{"compound": "TaTeSe", "space_group": "C2/m, monoclinic", "method": "vdW-DF3-opt2", "ρ [g/cc]": 8.99, "E_compound − E_competing phases [meV atom⁻¹]": 15, "electronic DOS g(EF) [per eV per atom]": 0.54}
{"compound": "γ-nickel", "system": "no spin", "method": "r2SCAN", "ρ [g/cc]": 9.38, "E_coh [eV atom⁻¹]": 4.53, "electronic DOS g(EF) [per eV per atom]": 3.422, "measured": "Ni (Fm-3m): density = 8.902 g/cm³ (99.95% pure); Ni (fcc, Fm-3m): cohesive energy = 102.8 kcal/mol, or 4.458 eV per atom (heat of sublimation)"}
{"compound": "CsCl-type ZnAu", "method": "r2SCAN", "ρ [g/cc]": 13.93, "E_compound − E_competing phases [meV atom⁻¹]": 14, "electronic DOS g(EF) [per eV per atom]": 0.23}
{"compound": "strontium bromide iodide", "space_group": "Pnma, orthorhombic", "method": "r²SCAN+rVV10", "ρ [g/cc]": 4.93, "E_compound − E_competing phases [meV atom⁻¹]": -16, "E_coh [eV atom⁻¹]": 3.84}
{"compound": "PaOs3", "space_group": "Pm-3m", "method": "PBEsol", "ρ [g/cc]": 20.36, "electronic DOS g(EF) [per eV per atom]": 1.02}
{"compound": "Ti₂BS", "space_group": "P6₃/mmc, hexagonal", "method": "r2SCAN", "ρ [g/cc]": 4.33, "E_compound − E_competing phases [meV atom⁻¹]": 62, "E_coh [eV atom⁻¹]": 5.85, "electronic DOS g(EF) [per eV per atom]": 0.53}
{"compound": "Li4UO5", "space_group": "I4/m", "method": "r2SCAN", "ρ [g/cc]": 5.78, "E_compound − E_competing phases [meV atom⁻¹]": -21, "E_coh [eV atom⁻¹]": 5.31}
{"compound": "Pb₃O₅C", "space_group": "P2₁/m, monoclinic", "method": "r²SCAN+rVV10", "ρ [g/cc]": 7.84, "E_coh [eV atom⁻¹]": 4.89}
{"compound": "Cu₅LiBr₆", "space_group": "P3m1, trigonal", "method": "optB86b-vdW", "ρ [g/cc]": 4.99, "E_compound − E_competing phases [meV atom⁻¹]": 57}
{"compound": "Sr₃SbI₃", "space_group": "Pm-3m, cubic", "method": "r²SCAN+rVV10", "ρ [g/cc]": 4.35, "E_compound − E_competing phases [meV atom⁻¹]": 9, "E_coh [eV atom⁻¹]": 3.61}
{"compound": "Be₂Ni₃Si₃", "space_group": "R3m, rhombohedral", "method": "PBEsol", "ρ [g/cc]": 5.07, "electronic DOS g(EF) [per eV per atom]": 0.26}
{"compound": "CdNaP", "space_group": "P6₃/mmc, hexagonal", "method": "r²SCAN+rVV10", "ρ [g/cc]": 4.21, "E_compound − E_competing phases [meV atom⁻¹]": 65, "E_coh [eV atom⁻¹]": 2.38}
{"compound": "TlPbCO₃F", "space_group": "P-6m2, hexagonal", "method": "r2SCAN", "ρ [g/cc]": 6.81, "E_compound − E_competing phases [meV atom⁻¹]": 12, "E_coh [eV atom⁻¹]": 4.73}
{"compound": "C54 niobium disilicide", "method": "PBEsol", "ρ [g/cc]": 5.72, "electronic DOS g(EF) [per eV per atom]": 0.33, "measured": "NbSi2 (hexagonal, P6222): density = 5.69 g/cm³ (from X-rays)"}
{"compound": "potassium peroxydicarbonate", "space_group": "P-1, triclinic", "method": "PBEsol", "ρ [g/cc]": 2.07}
{"compound": "BaMg3Te", "space_group": "P-6m2", "method": "PBEsol", "ρ [g/cc]": 3.50, "electronic DOS g(EF) [per eV per atom]": 0.31}
{"compound": "strontium selenite", "space_group": "P2₁/m, monoclinic", "method": "r²SCAN+rVV10", "ρ [g/cc]": 4.76, "E_compound − E_competing phases [meV atom⁻¹]": -141, "E_coh [eV atom⁻¹]": 4.75}
{"compound": "LiTl2Bi", "space_group": "Fm-3m", "method": "r2SCAN", "ρ [g/cc]": 8.98, "E_compound − E_competing phases [meV atom⁻¹]": 112, "E_coh [eV atom⁻¹]": 2.13, "electronic DOS g(EF) [per eV per atom]": 0.08}
{"compound": "Ta₄N₅", "space_group": "I4/m, tetragonal", "method": "r2SCAN", "ρ [g/cc]": 13.12, "E_compound − E_competing phases [meV atom⁻¹]": 52, "E_coh [eV atom⁻¹]": 7.47, "electronic DOS g(EF) [per eV per atom]": 0.16}
{"compound": "Ga₃Rh₄SrGe₃", "space_group": "P-6m2, hexagonal", "method": "r2SCAN", "ρ [g/cc]": 8.42, "E_compound − E_competing phases [meV atom⁻¹]": 135, "E_coh [eV atom⁻¹]": 4.52, "electronic DOS g(EF) [per eV per atom]": 0.40}
{"compound": "YCaB₈", "space_group": "Pmmm, orthorhombic", "method": "r2SCAN", "ρ [g/cc]": 3.36, "E_coh [eV atom⁻¹]": 6.02, "electronic DOS g(EF) [per eV per atom]": 0.161}
{"compound": "YP₁₂I₃", "space_group": "P-1, triclinic", "method": "r²SCAN+rVV10", "ρ [g/cc]": 3.27, "E_compound − E_competing phases [meV atom⁻¹]": 29, "E_coh [eV atom⁻¹]": 3.58}
{"compound": "PbNiTh", "space_group": "F-43m, cubic", "method": "r2SCAN", "ρ [g/cc]": 11.37, "E_compound − E_competing phases [meV atom⁻¹]": -102, "E_coh [eV atom⁻¹]": 5.04}
{"compound": "Mg₂Hg₃As₂O₈", "space_group": "P-1, triclinic", "method": "r²SCAN+rVV10", "ρ [g/cc]": 7.15, "E_compound − E_competing phases [meV atom⁻¹]": -3, "E_coh [eV atom⁻¹]": 3.94}